Calculated properties

1. bare TiN(100) versus amorphous SiO2 with 4.1 OH per nm², initial uptake of WF6 after the inhibitor aniline (100 Pa; a full layer wherever it stays), precursor gas at 10 Pa: transition-state theory on optB88-vdW//r2SCAN+rVV10 (no better than guessing on published processes) (remark: r2SCAN+rVV10 missed its lab check on sticking probabilities; first steps on ideal surfaces, not a film's selectivity; one patch of a glass that a learned potential made; the slab has a lower form; this approach missed its lab check on selectivity; uptake on TiN(100) is rough) log10 of the uptake rate on TiN(100) over that on SiO2 at 250 °C -5.8, log10 of the uptake rate on TiN(100) over that on SiO2 at 400 °C -4.2, log10 of the uptake rate on TiN(100) over that on SiO2 at 550 °C -3.2